TASK run on an O vacancy near the interface of amorphous La2O3 on amorphous HfO2, 5.8 Å into the amorphous La2O3 from interface 2, at a site bonded to 4 La (remark: one site in one model; includes a wider rearrangement of the stack; not converged with the cell's size; a lower structure may be missing; the same calculation in HSE06 missed its lab check) finished: effective correlation energy U_eff at charge state +1 = 0.88 eV
HSE06 run on V_In centre in the near-interface region of Al₂O₃ on cation-terminated In₀.₅Ga₀.₅As(001), at a depth of 0.3 Å in In₀.₅Ga₀.₅As from interface 2 with Al₂O₃, bottom In₀.₅Ga₀.₅As(001) face with cation termination, site with bonds to 2 As and 3 O (remark: one site in one model; includes a wider rearrangement of the stack; not converged with the cell's size; this method missed its lab check) finished: effective correlation energy U_eff at charge state -1 = 1.59 eV, effective correlation energy U_eff at charge state -2 = -0.65 eV
TASK run on V_Mo near the a-HfO₂/1L-MoS₂ interface, 3.0 Å inside the 1L-MoS₂ from interface 1, site with 6 bonds to S (remark: one site in one model; the carrier is trapped on other atoms nearby; not converged with the cell's size; the same calculation in HSE06 missed its lab check) finished: effective correlation energy U_eff at charge state -2 = 0.70 eV
HISS run on Al vacancy near the SiO₂/Al₀.₂₅Ga₀.₇₅N interface, polar faces of Al₀.₂₅Ga₀.₇₅N, depth 3.1 Å into Al₀.₂₅Ga₀.₇₅N from interface 1 (metal-face Al₀.₂₅Ga₀.₇₅N(0001)/SiO₂ interface), bonded to 4 N (remark: one site in one model; a broken-symmetry spin state; the same calculation in HSE06 missed its lab check) finished: effective correlation energy U_eff at charge state 0 = 0.45 eV
HSE06 run on interstitial H near the interface of Al2SiO5 on GaN(0001), 2.8 Å into the amorphous Al2SiO5 from interface 2, the N face, (000-1), of GaN against Al2SiO5, bonded to 1 O at charge +1, bonded to 1 Al at charge -1 (remark: one site in one model; not converged with the cell's size; its depth differs with its charge; this method missed its lab check) finished: effective correlation energy U_eff at charge state 0 = -3.25 eV
r2SCAN run on a Ga vacancy near the interface of pseudomorphic Al0.5Ga0.5N on GaN(0001), 1.0 Å into the Al0.5Ga0.5N from interface 2, the N face, (000-1), of GaN against Al0.5Ga0.5N, at a site bonded to 4 N (remark: one site in one model; the same calculation in HSE06 missed its lab check) finished: effective correlation energy U_eff at charge state -1 = 0.45 eV, effective correlation energy U_eff at charge state -2 = 0.33 eV
r2SCAN run on a-In-Ga-Zn-O (In:Ga:Zn = 2:1:2) containing an O_i defect, at a site where it rests at charge 0 as a peroxide ion, with O bonded to Ga at 1.97 Å, In at 2.24 Å, and O bonded to Zn at 1.98 Å, Zn at 2.00 Å, Zn at 2.43 Å (remark: a learned potential made the glass; not checked against measurements, and a related check on crystals missed; a single hole may be bound too weakly; one site in one model; a lower form exists; includes a lasting rearrangement of the glass) finished: effective Hubbard correlation energy U of the defect = -0.47 eV
r2SCAN run on interstitial O near the interface of ZrO2/SiO2 on Si(001), 0.9 Å into the amorphous SiO2 from interface 1, the upper (001) face of Si against SiO2, bonded to 2 Si at charge +1, bonded to 2 Si at charge -2 (remark: one site in one model; its rebonding leaves an atom further out short of a bond; the defect moves or rebonds away from this site; not converged with the cell's size; its depth differs with its charge; the same calculation in HSE06 missed its lab check) finished: effective correlation energy U_eff at charge state -1 = -2.05 eV
TASK run on H_i close to the Ge(001)–HfO₂ boundary, 0.2 Å into the amorphous HfO2 from interface 1, the upper (001) face of Ge against HfO2, bonded to 1 O at charge +1, bonded to 1 O at charge -1 (remark: one site in one model; includes a wider rearrangement of the stack; the H stays a proton, with its electrons on the stack's own atoms; not converged with the cell's size; the same calculation in HSE06 missed its lab check) finished: effective correlation energy U_eff at charge state 0 = -0.70 eV
HSE06 (relaxed in HSE06) run on interstitial O in amorphous In-Zn oxide (In:Zn = 5:1), at a site where it rests at charge 0 as a peroxide ion, with O bonded to Zn at 2.02 Å, Zn at 2.04 Å, In at 2.26 Å, and O bonded to In at 2.14 Å, In at 2.15 Å (remark: a learned potential made the glass; not checked against measurements, and a related check on crystals missed; one site in one model; includes a lasting rearrangement of the glass) finished: effective Hubbard correlation energy U of the defect = 0.46 eV
HISS run on oxygen interstitial defect in a-In-Ga-O, In/Ga = 1/5, site where the 0 charge state forms a peroxide anion, each O coordinated to two Ga, at 2.00 and 2.09 Å for one O and 1.87 and 1.99 Å for the other (remark: a learned potential made the glass; not checked against measurements, and a related check on crystals missed; a single hole may be bound too weakly; one site in one model; includes a lasting rearrangement of the glass) finished: effective Hubbard correlation energy U of the defect = -1.45 eV
r2SCAN run on interstitial C near the interface of SiO2 on Si(001) (model 2), 1.3 Å into the Si from interface 1, bonded to 3 Si at charge +1, bonded to 3 Si at charge -2 (remark: one site in one model; its rebonding leaves an atom further out short of a bond; the same calculation in HSE06 missed its lab check) finished: effective correlation energy U_eff at charge state -1 = 0.09 eV